Simulation summary

Task: estimate the DFT-r2SCAN result for an O atom (bonded to 2 Ga and 1 Zn; 2.95 Å from the defect) at an O vacancy holding two H (charge +2; as one H on metal and a hydroxyl; the missing O was bonded to 2 Ga and 2 Zn; nearest metals Ga at 1.8 Å, Zn at 2.6 Å, Zn at 2.9 Å, Ga at 3.0 Å and Zn at 3.1 Å) in non-crystalline Ga-Zn oxide of metal composition Ga:Zn = 1:1 (remark: not checked against measurements; a learned potential made the glass; without the cell's charged background, about 0.2 eV higher per unit of positive charge; with the core hole its sign may differ).
Answer: initial-state O 1s binding-energy shift (relative to its element's mean in the defect-free film) -0.27 eV and initial-state O 1s binding-energy shift (relative to the same atom without the defect) -0.32 eV

Task: estimate the DFT-r2SCAN result for an O atom (bonded to 3 In; 2.55 Å from the defect) at an O vacancy (charge +2; the missing O was bonded to 3 In; nearest metals In at 2.3 Å, In at 2.3 Å, In at 2.5 Å, In at 3.1 Å and In at 3.2 Å) in non-crystalline In–Ga–Zn oxide with [In]:[Ga]:[Zn] = 10:1:1 (remark: not checked against measurements; a learned potential made the glass; without the cell's charged background, about 0.2 eV higher per unit of positive charge; with the core hole its sign may differ).
Answer: initial-state O 1s binding-energy shift (relative to its element's mean in the defect-free film) 0.39 eV and initial-state O 1s binding-energy shift (relative to the same atom without the defect) 0.29 eV

Task: estimate the DFT-r2SCAN result for an O atom (bonded to 1 In, 1 Ga and 1 Zn; 3.54 Å from the defect) at an O vacancy holding one H (charge -1; as H on metal; the missing O was bonded to 2 In and 2 Zn; nearest metals Zn at 2.1 Å, In at 2.2 Å, In at 2.3 Å, Zn at 2.3 Å and Ga at 3.4 Å) in a-InGaZnO$_4$ (low density, 5.24 g/cc) (remark: not checked against measurements; a learned potential made the glass; it may ionize in a larger cell; metals trap two of the electrons, and in HSE06 such forms are almost never as stable as charge +1; without the cell's charged background, about 0.2 eV higher per unit of positive charge; with the core hole its sign may differ).
Answer: initial-state O 1s binding-energy shift (relative to its element's mean in the defect-free film) 0.10 eV and initial-state O 1s binding-energy shift (relative to the same atom without the defect) 0.07 eV

Q: What does DFT-r2SCAN give for an O atom (bonded to 3 Zn; 2.87 Å from the defect) at an O vacancy (charge +2; the missing O was bonded to 4 Zn; nearest metals Zn at 2.4 Å, Zn at 2.5 Å, Zn at 2.6 Å, Zn at 2.6 Å and Zn at 3.3 Å) in amorphous In-Zn oxide (In:Zn = 1:3) (remark: not checked against measurements; a learned potential made the glass; includes a lasting rearrangement of the glass; without the cell's charged background, about 0.2 eV higher per unit of positive charge; with the core hole its sign may differ)?
A: The initial-state O 1s binding-energy shift (relative to its element's mean in the defect-free film) is -0.86 eV and the initial-state O 1s binding-energy shift (relative to the same atom without the defect) is -0.36 eV.

Task: estimate the DFT-r2SCAN result for an O atom (neighbours Zn at 1.91 Å (which has 4 O), Zn at 1.96 Å (4 O), Zn at 2.00 Å (4 O), Zn at 2.11 Å (4 O); 3.46 Å from the defect) at an O vacancy holding one H (charge +1; as H on metal; the missing O was bonded to 4 Zn; nearest metals Zn at 2.1 Å, Zn at 2.3 Å, Zn at 2.4 Å, Zn at 2.6 Å and Zn at 3.3 Å) in non-crystalline In–Ga–Zn oxide with [In]:[Ga]:[Zn] = 1:1:4 (remark: not checked against measurements; a learned potential made the glass; includes a lasting rearrangement of the glass; without the cell's charged background, about 0.2 eV higher per unit of positive charge; with the core hole its sign may differ).
Answer: initial-state O 1s binding-energy shift (relative to its element's mean in the defect-free film) 0.14 eV and initial-state O 1s binding-energy shift (relative to the same atom without the defect) 0.66 eV

Task: estimate the DFT-r2SCAN result for an O atom (bonded to 2 In and 1 Ga; 2.44 Å from the defect) at an O vacancy holding two H (charge 0; as two H on metals; the missing O was bonded to 2 Ga and 1 Zn; nearest metals Ga at 1.7 Å, Zn at 2.0 Å, Ga at 2.0 Å, Ga at 3.1 Å and In at 3.4 Å) in non-crystalline In–Ga–Zn oxide with [In]:[Ga]:[Zn] = 1:3:2 (remark: not checked against measurements; a learned potential made the glass; with the core hole its sign may differ).
Answer: initial-state O 1s binding-energy shift (relative to its element's mean in the defect-free film) 0.09 eV and initial-state O 1s binding-energy shift (relative to the same atom without the defect) -0.11 eV

Task: estimate the DFT-r2SCAN result for an O atom (bonded to 1 In, 1 Ga and 1 Zn; 3.31 Å from the defect) at an O vacancy (charge 0; the missing O was bonded to 1 Ga and 3 Zn; nearest metals Ga at 1.6 Å, Zn at 1.6 Å, Zn at 1.9 Å, Zn at 2.5 Å and Zn at 3.3 Å) in amorphous In-Ga-Zn oxide (In:Ga:Zn = 1:3:6) (remark: not checked against measurements; a learned potential made the glass; with the core hole its sign may differ).
Answer: initial-state O 1s binding-energy shift (relative to its element's mean in the defect-free film) -0.41 eV and initial-state O 1s binding-energy shift (relative to the same atom without the defect) 0.04 eV

Q: What does DFT-r2SCAN give for an O atom (neighbours In at 2.18 Å (which has 5 O), In at 2.22 Å (5 O), In at 2.36 Å (6 O), In at 2.39 Å (5 O); 2.61 Å from the defect) at an O vacancy holding one H (charge +1; as H on metal; the missing O was bonded to 3 In and 1 Ga; nearest metals Ga at 2.0 Å, In at 2.3 Å, In at 2.4 Å, In at 2.5 Å and In at 2.9 Å) in amorphous In-Ga-Zn oxide (In:Ga:Zn = 3:1:1) (remark: not checked against measurements; a learned potential made the glass; without the cell's charged background, about 0.2 eV higher per unit of positive charge; with the core hole its sign may differ)?
A: The initial-state O 1s binding-energy shift (relative to its element's mean in the defect-free film) is 0.10 eV and the initial-state O 1s binding-energy shift (relative to the same atom without the defect) is 0.39 eV.

Task: estimate the DFT-r2SCAN result for an O atom (bonded to 1 In and 2 Zn; to 2 In and 2 Zn without the defect; 3.02 Å from the defect) at an O vacancy holding two H (charge +2; as one H on metal and a hydroxyl; the missing O was bonded to 1 In, 1 Ga and 1 Zn; nearest metals Zn at 1.7 Å, Ga at 2.0 Å, In at 2.8 Å, Zn at 3.3 Å and Zn at 3.3 Å) in non-crystalline In–Ga–Zn oxide with [In]:[Ga]:[Zn] = 5:1:6 (remark: not checked against measurements; a learned potential made the glass; without the cell's charged background, about 0.2 eV higher per unit of positive charge; with the core hole its sign may differ).
Answer: initial-state O 1s binding-energy shift (relative to its element's mean in the defect-free film) 0.24 eV and initial-state O 1s binding-energy shift (relative to the same atom without the defect) 0.06 eV

Q: What does DFT-r2SCAN give for an O atom (bonded to 2 In and 1 Ga; 2.69 Å from the defect) at an O vacancy holding two H (charge 0; as two H on metals; the missing O was bonded to 3 In; nearest metals In at 1.9 Å, In at 2.2 Å, In at 2.3 Å, Zn at 2.9 Å and Zn at 3.2 Å) in non-crystalline In–Ga–Zn oxide with [In]:[Ga]:[Zn] = 4:2:3 (remark: not checked against measurements; a learned potential made the glass; with the core hole its sign may differ)?
A: The initial-state O 1s binding-energy shift (relative to its element's mean in the defect-free film) is -0.30 eV and the initial-state O 1s binding-energy shift (relative to the same atom without the defect) is -0.28 eV.

Q: What does DFT-r2SCAN give for an O atom (bonded to 1 In and 2 Zn; 2.44 Å from the defect) at an O vacancy holding two H (charge 0; as two H on metals; the missing O was bonded to 1 In and 3 Zn; nearest metals Zn at 1.8 Å, In at 2.1 Å, Zn at 2.1 Å, Zn at 2.6 Å and Zn at 3.5 Å) in non-crystalline In–Ga–Zn oxide with [In]:[Ga]:[Zn] = 1:1:2 (remark: not checked against measurements; a learned potential made the glass; with the core hole its sign may differ)?
A: The initial-state O 1s binding-energy shift (relative to its element's mean in the defect-free film) is -0.72 eV and the initial-state O 1s binding-energy shift (relative to the same atom without the defect) is -0.08 eV.

Q: What does DFT-r2SCAN give for an O atom (bonded to 4 In; 3.22 Å from the defect) at an O vacancy (charge 0; the missing O was bonded to 3 In; nearest metals In at 1.5 Å, In at 1.8 Å, In at 3.0 Å, In at 3.6 Å and In at 3.7 Å) in amorphous-phase In$_2$O$_3$ (remark: not checked against measurements; a learned potential made the glass; with the core hole its sign may differ)?
A: The initial-state O 1s binding-energy shift (relative to its element's mean in the defect-free film) is 0.27 eV and the initial-state O 1s binding-energy shift (relative to the same atom without the defect) is -0.04 eV.